DFT results

## wurtzite zinc oxide, defect pair of N incorporated on the O sublattice and F incorporated on the O sublattice (NO–FO), charge state 0
DFT-r2SCAN results
remark: such values missed their lab check
initial-state contribution to the O 1s XPS binding-energy shift from the pristine crystal, averaged over 2 atoms 2.8 Å from the defect centre: -0.01 eV
initial-state ΔBE(O 1s) vs. defect-free crystal (single atom at r = 3.9 Å from defect center): 0.14 eV
initial-state ΔBE(O 1s) vs. defect-free crystal (single atom at r = 4.3 Å from defect center): 0.19 eV
initial-state contribution to the O 1s XPS binding-energy shift from the pristine crystal, averaged over 2 atoms 4.6 Å from the defect centre: 0.19 eV